Computed values

[GGA-PBEsol] TaIr [Cmcm] (remark: without LO-TO splitting): ω_max(Γ) = 198 1/cm
[GGA-PBEsol] Hf2SnN [R-3m], on the lattice of Ti2SnN (remark: without LO-TO splitting): ω_max(Γ) = 646 1/cm